First-principles data

Formula & Symmetry & System & Method & Remark & Electron affinity [eV] & measured \\
\hline
rhombohedral lithium niobate & R3c & (11-20)-oriented surface, thickness t = 5.2 Å & DFT (PBE) & - & 2.8 & LiNbO3 (R3c): electron affinity 1.5 eV \\
Ga6TeSe5 & - & sheet & HSE06@PBE & doubtful & 3.4 & - \\
yellow thallium iodide & - & ultrathin sheet, 4-layer & r²SCAN+rVV10 & - & 2.8 & TlI (Cmcm): electron affinity 3 eV (p-type) \\
MgSn5O6 & Pm & sheet, 2 layers & revTPSS & doubtful & 3.0 & - \\
TiSnSe4 & Imma & (110) surface, 10.4 Å film & DFT (PBEsol) & - & 5.3 & - \\
CdZnS2 & P3m1 & (11-20) surface, 3.9 Å film & HSE06@PBE & - & 3.3 & - \\
MoSTe & P-3m1 & ultrathin sheet, 1 ML & DFT-LDA & doubtful & 3.5 & - \\
ordered In0.5Ga0.5S & R3m & ultrathin sheet, 2-layer & SCAN & doubtful & 4.9 & - \\
ordered Cd0.5Hg0.5Te & Pmc21 & (110)-oriented surface, thickness t = 4.0 Å & HSE06 hybrid DFT & - & 3.7 & - \\
α-magnesium hydride & P42/mnm & (001)-oriented surface, thickness t = 4.5 Å & r²SCAN+D4 & - & 1.6 & - \\
manganese disulfide (MnS2) & P-1 & ultrathin sheet, 2-layer & LDA+U & - & 5.5 & - \\
aluminum phosphide (AlP) & - & thin film exposing the (110) face, around 8 Å in thickness & DFT (PBE) & - & 4.3 & - \\
ordered In0.5Ga0.5P & Pmn21 & (110)-oriented surface, thickness t = 3.6 Å & DFT (PBEsol) & - & 4.4 & - \\
chromium(III) fluoride (CrF3) & R-3c & (10-10)-oriented surface, thickness t = 4.3 Å & DFT (PBEsol) & - & 6.0 & - \\
La4N2S3 & Pnnm & (100)-oriented surface, thickness t = 10.2 Å & DFT-LDA & doubtful: the cells may differ in a second way, such as a distortion that only some of them made, so their differences needn't come from the stated change & 3.6 & - \\
AlInO4Zn & R3m & (11-20)-oriented surface, thickness t = 8.2 Å & r²SCAN+D3(BJ) & - & 4.0 & - \\
Pb4S3SnTe2 & I4mm & (010)-oriented surface, thickness t = 12.5 Å & DFT (PBE) & - & 3.5 & - \\
wurtzite indium nitride & P63mc & (10-10)-oriented surface, thickness t = 12.3 Å & DFT (PBE) & - & 4.7 & InN (P63mc): electron affinity 5.7 eV \\
molybdenum disulfide (MoS2) & - & V(Mo) (q = 0) in a sheet, 36-atom supercell & DFT (PBEsol) & - & 5.6 & - \\
HfN2O2W & Pc & (010)-oriented surface, thickness t = 15.1 Å & DFT (PBEsol) & - & 5.0 & - \\
GaN4ScY2 & Cm & (010)-oriented surface, thickness t = 6.5 Å & r2SCAN meta-GGA & - & 1.8 & - \\
lead(II) oxide (PbO) & Pmn21 & ultrathin sheet, 1 ML & DFT-LDA & - & 2.8 & - \\
BaSrCuO3 & Imm2 & (010) surface, 8.1 Å film & DFT-LDA & - & 2.7 & - \\
gallium antimonide (GaSb) & - & thin film exposing the (110) face, around 9 Å in thickness & DFT (PBEsol) & - & 4.0 & - \\
MgZn2Se3 & P3m1 & (11-20) surface, 8.1 Å film & DFT (PBEsol) & - & 3.7 & - \\
Cd2MgTe5Zn2 & R3m & (11-20)-oriented surface, thickness t = 4.5 Å & HSE06 hybrid DFT & - & 2.9 & - \\
NaCl-type lanthanum arsenide & - & (001)-oriented surface, thickness t = 12.4 Å & r2SCAN meta-GGA & - & 3.7 & - \\
scrutinyite-type tin dioxide & - & (001)-oriented surface, thickness t = 7.9 Å & DFT (PBE) & - & 6.5 & SnO2 (P42/mnm): electron affinity 4.8 eV \\
zinc tin nitride (ZnSnN2) & R3m & (11-20)-oriented surface, thickness t = 10.2 Å & DFT (PBE) & - & 4.9 & - \\
silicon (Si) & C2/m & (001)-oriented surface, 17.3 Å thick hydrogen-passivated film & DFT-LDA & - & 4.3 & - \\
wurtzite AlAs & P63mc & (10-10) surface, 14.0 Å film & r²SCAN+D3(BJ) & - & 3.8 & AlAs (F-43m): electron affinity 3.5 eV (approximate value) \\
AlGaPSb & R3m & (11-20)-oriented surface, thickness t = 8.3 Å & r2SCAN meta-GGA & - & 4.1 & - \\